Calculations on the O atom (of those within 4 Å) whose 1s level changes most at an O vacancy (charge 0) in low-density a-InGaZnO₄ (ρ = 5.53 g/cm³) with r2SCAN with half a core hole (remark: such values missed their lab check; a learned potential made the glass; some sites may ionize in a larger cell; some sites include a lasting rearrangement of the glass) yield a 16-site average of the O K-edge NEXAFS centroid shift with respect to the same atom in the defect-free cell of -0.02 eV, an O K-edge absorption centroid shift relative to the same atom without the defect, minimum over 16 sites of -0.44 eV, a maximum signed shift among 16 sites of the O K-edge NEXAFS centroid from that of the same atom in the defect-free cell of 0.30 eV, a 1σ width of the distribution of O K-edge absorption centroid shifts over 16 sites of 0.18 eV, an O K-edge XAS center-of-mass shift vs. the same atom with no defect (avg. of the 3 sites with 2 O–Ga and 1 O–Zn bonds) of 0.04 eV and a shift of the centroid of the O K-edge absorption (relative to the same atom without the defect, mean over the 5 sites where it's bonded to 1 In, 1 Ga and 1 Zn) of -0.11 eV.
With HSE06, we obtain for a pair made of an O vacancy defect and Ti-site Al in anatase (TiO₂) (charge +2, spin 1/2, about C1 symmetry, nucleus: O with 3 Ti at 1.90 to 2.03 Å, 2.7 Å from the atom with the most spin) (remark: the defect's images may have set the spin's place) a smallest-magnitude principal value of the ¹⁷O hyperfine tensor of -1.99 MHz, an intermediate-magnitude principal value of the ¹⁷O hyperfine tensor of -2.11 MHz, a ¹⁷O A-tensor eigenvalue of largest magnitude of -24.4 MHz and an A_iso^core(¹⁷O) of 6.28 MHz.
With HSE06, we obtain for interstitial Cu in InSb-I (remark: a lower state may be missing; this method missed its lab check) a maximum stable charge state of 1 e and a lowest stable charge state q of 0.00 e.
With r2SCAN with HSE06 band edges, we obtain for a substitutional Y impurity in cubic diamond (C) (dopant-favourable growth limit, (Δμ_Y, Δμ_C) = (-1.45, 0.12) eV with respect to the elements) (remark: not converged with the cell's size; an unsure finite-size correction; not checked against measurements) a defect formation energy at the valence band maximum (q = +2) of 16.66 eV.
Calculations on (Gd, Nb)-codoped t-ZrO₂ (P42/nmc) with dopants on 6.25% and 6.25% of cation sites, respectively (0 GPa, Zr₂₈Gd₂Nb₂O₆₄ quasirandom supercell, single configuration) with LDA (remark: not checked against measurements; 4f levels left out) yield a computed bandgap (counting any defect levels) of 3.28 eV.
With r2SCAN, we obtain for hexagonal SiC in P6₃mc (4H phase, sheared along [1̄1̄23] on (112̄2), remaining stresses zero) a relative change in shear-plane spacing at 21% shear strain of 1.2 %, a relative change in shear-plane spacing at 24.5% shear strain of 1.2 %, a relative change in shear-plane spacing at 28% shear strain of 1.1 %, a relative change in shear-plane spacing at 31.5% shear strain of 0.9 %, a relative change in shear-plane spacing at 33.2% shear strain of 0.7 % and a relative change in shear-plane spacing at 34.1% shear strain of 0.6 %.
With HSE06, we obtain for interstitial H in beta-Si₃N₄ in P6₃/m (in the q = -1 charge state) (remark: its small supercell probably lowers the symmetry) an on-site force constant of H along the softest direction of 7.5 eV/Å², a middle eigenvalue of the on-site force-constant matrix of H of 11.5 eV/Å² and a H self-force constant along the stiffest principal axis of 15.2 eV/Å².
Calculations on a bilayer of MoSSe (Se-Mo-S from the bottom) on WSe2 in AbA AcA stacking (sites lettered from the bottom, anions in capitals, strained to a common lattice) with rev-vdW-DF2 (remark: not checked against measurements; sensitive to the choice of valence shells) yield a relative stacking energy (AbA BaB set to zero) of 73.39 meV per unit cell and an interlayer spacing d (between the facing atomic planes) of 3.761 Å.
With HISS, we obtain for a Ga dangling bond (backed by three N) with Si in place of the Ga near the interface of Al2SiO5 on GaN(0001) (0.8 Å inside GaN from interface 1, Al₂SiO₅/GaN on the (0001) Ga face) (remark: one site in one model; the same calculation in HSE06 missed its lab check) a +2/+1 CTL relative to the GaN VBM of 2.28 eV and a +1/0 CTL relative to the GaN VBM of 3.24 eV.
With r2SCAN, we obtain for a Zn atom (bonded to 4 O and 1 H; to 4 O without the defect; 1.84 Å from the defect) at interstitial H (charge -1; as H on metal; nearest metals Zn at 1.6 Å, Zn at 1.8 Å, Zn at 2.3 Å, Zn at 3.1 Å and In at 3.3 Å) in non-crystalline In-Zn oxide of metal composition In:Zn = 1:2 (remark: not checked against measurements; a learned potential made the glass; usually not the lowest form at this charge; includes a lasting rearrangement of the glass; without the cell's charged background, about 0.2 eV higher per unit of positive charge; with the core hole its sign may differ) an initial-state contribution to the Zn 1s binding energy shift from the average over Zn atoms in the defect-free film of -0.06 eV and a Zn 1s binding energy shift without final-state effects, relative to the same atom in the absence of the defect of 0.06 eV.
With r2SCAN, we obtain for an In atom (bonded to 5 O; 3.53 Å from the defect) at an O vacancy holding two H (charge +2; as one H on metal and a hydroxyl; the missing O was bonded to 3 In; nearest metals In at 2.1 Å, In at 2.1 Å, In at 2.3 Å, In at 3.4 Å and In at 3.6 Å) in non-crystalline In-Zn oxide of metal composition In:Zn = 5:1 (remark: not checked against measurements; a learned potential made the glass; includes a lasting rearrangement of the glass; without the cell's charged background, about 0.2 eV higher per unit of positive charge; with the core hole its sign may differ) an initial-state contribution to the In 1s binding energy shift from the average over In atoms in the defect-free film of 0.16 eV and an In 1s binding energy shift without final-state effects, relative to the same atom in the absence of the defect of 0.05 eV.
Calculations on an isolated pair of neutral Ti and Bi atoms (lowest electronic state found, spin-unrestricted) with scalar-relativistic r2SCAN (remark: spin-contaminated, so the true ground state's may differ) yield a difference between the numbers of majority- and minority-spin electrons at 2.2 Å of 1 and a difference between the numbers of majority- and minority-spin electrons at 2.4 Å of 1.